Computed values

B3LYP-D4/C-PCM with no outer waters predicts that [Ru(C2H3O3)(H2O)4]²⁺(aq) (octahedral, doublet, ligand bound by 1 alcohol OH and 1 carboxyl O, protonated at coordinated alcohol O; ligand, in any protonation state: glycolate) has a harmonic frequency of the highest-energy normal mode of 3789 cm⁻¹.

rev-vdW-DF2//r2SCAN+rVV10 gives the reaction O-H* + HfI4 → O-HfI3* + HI at a full inhibitor layer of bis(dimethylamino)dimethylsilane (bound by SiMe2(NMe2)2 + H* → SiC4H12N* + C2H7N; 1.7 per nm²) on non-crystalline HfO2 with 6.7 surface OH groups per square nanometer (lateral cell area: 1.19 nm²) (remark: not checked against measurements; an unconfirmed saddle; one patch of a glass that a learned potential made; other bonds change too) a ΔE‡ relative to the separated reactants of -0.62 eV and an increase in TS energy caused by the inhibitor, relative to the uninhibited surface, each at its best site of 1.11 eV.

PBE0-D3(BJ)//ωB97X-D3(BJ) predicts that the gas-phase ion-pair formation e⁻ + Hf(EtCp)(NMe2)3 → Hf(NMe2)3⁺ + EtCp⁻ + e⁻ (remark: not checked against measurements) has an Eth (thermochemical, 0 K) of 7.80 eV.

rev-vdW-DF2 predicts that the reaction HBr* → Br* + H* on Si-terminated ZrSi2(021) (axes c < a < b) (remark: the saddle is mainly another motion than the bond's breaking) has a Br–H distance in the transition state, breaking bond of 1.47 angstrom, an abs(ν_imag) at the TS, rigid slab of 330 cm⁻¹, a net Bader charge on the adsorbate in the activated complex of -0.06 e and an E_ZPE(TS) − E_ZPE(IS) of -0.04 eV.

HSE06 ΔSCF on r2SCAN+rVV10 geometries gives a C atom (in C8H10O2Ru; bonded to 2 H, C and Ru; one of 2 alike) of the adsorbed product of the step Ru(dmbd)(CO)3 → Ru(dmbd)(CO)2* + CO (dmbd = 2,3-dimethylbutadiene) on NH2/NH-terminated β-Si3N4(0001) with 6.0 NH2 nm⁻² and 6.0 NH nm⁻² (surface coverage 0.67 nm⁻²) (remark: not checked against measurements; the product may have lower forms) a core-level C 1s binding-energy shift (relative to C bonded to 2 H, C and Ru in gaseous Ru(dmbd)(CO)3) of -2.08 eV.

CCSD(T)//PBE0-D3(BJ) gives the gas-phase reaction Al2Me6 → 2 AlMe3 an enthalpy of dissociation at 298 K of 85.6 kJ/mol.

ωB97M-V//r2SCAN+rVV10 predicts that the reaction O-H* + MoO2(acac)2 → O-MoO2(acac)* + Hacac (MoO2(acac)2 = bis(acetylacetonato)dioxomolybdenum) on non-crystalline TiO2 with 4.1 surface OH groups per square nanometer (lateral cell area: 1.46 nm²) (remark: r2SCAN+rVV10 missed its lab check on barriers; a lower path may exist; one patch of a glass that a learned potential made; the saddle may be that of another motion) has a ΔE‡ relative to the separated reactants of -0.83 eV.

r2SCAN+rVV10 predicts that wurtzite GaN with La on 33.3% of the cation sites ((0001) film at -2% biaxial strain, one quasi-random Ga32La16N48 cell, single domain) (remark: not checked against measurements) has an e31 of -1.00 C m⁻², an e15 of -0.78 C m⁻² and an e31,f of -1.12 C m⁻².